Within the study of a defect in HSE06 (with r2SCAN's lattice and size correction), the Fe_i defect in monoclinic Bi2O6S [C2/c, no. 15] is found to have a donor level below the CBM (HSE06) of 1.12 eV, an acceptor transition level of the defect above the valence band maximum (HSE06) of 3.42 eV and a distance of the deepest charge transition level from the closer band edge, calculated with HSE06 of 1.12 eV.
Within the study of a defect in HSE06 (with r2SCAN's lattice and size correction), the O_i defect in rhombohedral Li2NbO6Ta [R3, no. 146] is found to have a donor level below the CBM (HSE06) of 3.56 eV, an acceptor transition level of the defect above the valence band maximum (HSE06) of 2.89 eV and a distance of the deepest charge transition level from the closer band edge, calculated with HSE06 of 2.26 eV.
Within the study of a defect in HSE06 (with r2SCAN+rVV10's lattice and size correction), interstitial F in Hg3CdTe4 [P-43m] is found to have a donor level below the CBM (HSE06) of 0.02 eV, an acceptor transition level of the defect above the valence band maximum (HSE06) of 0.32 eV and a distance of the deepest charge transition level from the closer band edge, calculated with HSE06 of 0.02 eV.
Within the study of a defect in HSE06 (with r2SCAN's lattice and size correction), the Ga_Ti defect in orthorhombic O5Sc2Ti [Cmc21, no. 36] is found to have a donor level below the CBM (HSE06) of 3.85 eV, an acceptor transition level of the defect above the valence band maximum (HSE06) of 1.23 eV and a distance of the deepest charge transition level from the closer band edge, calculated with HSE06 of 1.23 eV.
Within the study of a defect in HSE06 (with r2SCAN+rVV10's lattice and size correction), the Sn_Bi defect in skippenite (Bi2Se2Te) [R-3m, no. 166] is found to have a donor level below the CBM (HSE06) of 0.64 eV, an acceptor transition level of the defect above the valence band maximum (HSE06) of 0.52 eV and a distance of the deepest charge transition level from the closer band edge, calculated with HSE06 of 0.52 eV.
Within a hydrogen-like model (on r2SCAN+rVV10's band mass), the Te_P defect in tetragonal BiGa2P [I-42d, no. 122] (remark: a hydrogen-like estimate) is found to have a donor level below the CBM (HSE06) of 0.00 eV and a distance of the deepest charge transition level from the closer band edge, calculated with HSE06 of 0.00 eV.
Cd on Na's site in Na3ErV2O8 [P21/c] was studied in the study of a defect in HSE06 (with r2SCAN's lattice and size correction) (remark: 4f levels left out), where its donor level below the CBM (HSE06) equals 1.28 eV and its distance of the deepest charge transition level from the closer band edge, calculated with HSE06 equals 1.28 eV.
Within the study of a defect in HSE06 (with r2SCAN+rVV10's lattice and size correction), the As_Se defect in orthorhombic HgSe4SiSr [Ama2, no. 40] is found to have a donor level below the CBM (HSE06) of 1.88 eV, an acceptor transition level of the defect above the valence band maximum (HSE06) of 0.74 eV and a distance of the deepest charge transition level from the closer band edge, calculated with HSE06 of 0.74 eV.
Within the study of a defect in HSE06 (in r2SCAN's lattice), the Se_Sc defect in monoclinic S5Sc4Se [C2/m, no. 12] is found to have a donor level below the CBM (HSE06) of 0.56 eV, an acceptor transition level of the defect above the valence band maximum (HSE06) of 0.47 eV and a distance of the deepest charge transition level from the closer band edge, calculated with HSE06 of 0.47 eV.
Within the study of a defect in HSE06 (with r2SCAN+rVV10's lattice and size correction), the Ti_Bi defect in monoclinic Bi2O4Sr [C2/m, no. 12] is found to have a donor level below the CBM (HSE06) of 1.11 eV, an acceptor transition level of the defect above the valence band maximum (HSE06) of 2.67 eV and a distance of the deepest charge transition level from the closer band edge, calculated with HSE06 of 1.11 eV.
Within the study of a defect in HSE06 (with r2SCAN's lattice and size correction), the C_i defect in rhombohedral AlAsGaP [R3m, no. 160] is found to have a donor level below the CBM (HSE06) of 1.62 eV, an acceptor transition level of the defect above the valence band maximum (HSE06) of 1.61 eV and a distance of the deepest charge transition level from the closer band edge, calculated with HSE06 of 0.48 eV.
Within the study of a defect in HSE06 (in r2SCAN's lattice), a vanadium-for-Zn substitution in trigonal MgSSeZn [P3m1, no. 156] is found to have a donor level below the CBM (HSE06) of 1.54 eV and a distance of the deepest charge transition level from the closer band edge, calculated with HSE06 of 1.53 eV.
Within the study of a defect in HSE06 (on r2SCAN+rVV10's structures), the W_Ga defect in trigonal Ga2Mg2S4Se [P-3m1, no. 164] is found to have a donor level below the CBM (HSE06) of 1.11 eV and a distance of the deepest charge transition level from the closer band edge, calculated with HSE06 of 0.23 eV.
Within the study of a defect in HSE06 (with r2SCAN's lattice and size correction), interstitial O in Cd4Se3S [Pmn21] is found to have a donor level below the CBM (HSE06) of 1.32 eV and a distance of the deepest charge transition level from the closer band edge, calculated with HSE06 of 0.36 eV.
Within the study of a defect in HSE06 (with r2SCAN's lattice and size correction), the Mo_Sc defect in cubic scandium sesquioxide [Ia-3, no. 206] is found to have a donor level below the CBM (HSE06) of 2.51 eV, an acceptor transition level of the defect above the valence band maximum (HSE06) of 5.50 eV and a distance of the deepest charge transition level from the closer band edge, calculated with HSE06 of 2.54 eV.
Within the study of a defect in HSE06 (with r2SCAN+rVV10's lattice and size correction), a vanadium-for-Ge substitution in β-germanium disulphide is found to have a donor level below the CBM (HSE06) of 2.99 eV, an acceptor transition level of the defect above the valence band maximum (HSE06) of 1.93 eV and a distance of the deepest charge transition level from the closer band edge, calculated with HSE06 of 1.62 eV.
The Cl_i defect in monoclinic HoO9Ta3 [P21/m, no. 11] was studied in the study of a defect in HSE06 (in r2SCAN's lattice) (remark: 4f levels left out), where its donor level below the CBM (HSE06) equals 2.23 eV, its acceptor transition level of the defect above the valence band maximum (HSE06) equals 2.72 eV and its distance of the deepest charge transition level from the closer band edge, calculated with HSE06 equals 2.23 eV.
Within the study of a defect in HSE06 (with r2SCAN+rVV10's lattice and size correction), Ge on Te's site in Cd7ZnTe8 [F-43m] is found to have a donor level below the CBM (HSE06) of 1.35 eV, an acceptor transition level of the defect above the valence band maximum (HSE06) of 0.75 eV and a distance of the deepest charge transition level from the closer band edge, calculated with HSE06 of 0.75 eV.
Within a hydrogen-like model (on r2SCAN's band mass), Ge on Ga's site in InGaN2 [Pmc21] (remark: a hydrogen-like estimate) is found to have a donor level below the CBM (HSE06) of 0.01 eV and a distance of the deepest charge transition level from the closer band edge, calculated with HSE06 of 0.01 eV.
The In_Cd defect in rhombohedral AlCdSbSe [R3m, no. 160] was studied in a hydrogen-like model (on r2SCAN's band mass) (remark: a hydrogen-like estimate), where its donor level below the CBM (HSE06) equals 0.02 eV and its distance of the deepest charge transition level from the closer band edge, calculated with HSE06 equals 0.02 eV.
The S_N defect in alpha-gallium mononitride was studied in a hydrogen-like model (on r2SCAN's band mass) (remark: a hydrogen-like estimate), where its donor level below the CBM (HSE06) equals 0.03 eV and its distance of the deepest charge transition level from the closer band edge, calculated with HSE06 equals 0.03 eV.
Within the study of a defect in HSE06 (with r2SCAN's lattice and size correction), the Ga_Zn defect in monoclinic zinc molybdenum oxide is found to have a donor level below the CBM (HSE06) of 0.37 eV and a distance of the deepest charge transition level from the closer band edge, calculated with HSE06 of 0.37 eV.
The Bi_Ge defect in hexagonal GST147 [P-3m1, no. 164] was studied in a hydrogen-like model (on r2SCAN+rVV10's band mass) (remark: a hydrogen-like estimate), where its donor level below the CBM (HSE06) equals 0.00 eV and its distance of the deepest charge transition level from the closer band edge, calculated with HSE06 equals 0.00 eV.
Within the study of a defect in HSE06 (with r2SCAN's lattice and size correction), the Li_Nb defect in ilmenite lithium metaniobate is found to have a donor level below the CBM (HSE06) of 3.59 eV, an acceptor transition level of the defect above the valence band maximum (HSE06) of 2.13 eV and a distance of the deepest charge transition level from the closer band edge, calculated with HSE06 of 2.13 eV.